Q: What does r2SCAN+rVV10 give for polar orthorhombic (Pca21) HfO2 ((101) film at +3% biaxial strain)?
A: The average polar anion displacement relative to the fluorite structure is 0.248 Å.

Task: estimate the r2SCAN+rVV10 result for La/Mo co-substituted Pca2₁ ZrO2 (La on 6.25% of cation sites, Mo on 3.12% of cation sites) (stress-free, one quasi-random Zr29La2MoO64 cell).
Answer: average polar anion displacement relative to the fluorite structure 0.273 Å

Task: estimate the r2SCAN+rVV10 result for titanium-doped HfO2 in the polar Pca2_1 phase, Ti on 6.25% of cation sites ((111) film at -2% biaxial strain, one quasi-random Hf30Ti2O64 cell).
Answer: average polar anion displacement relative to the fluorite structure 0.301 Å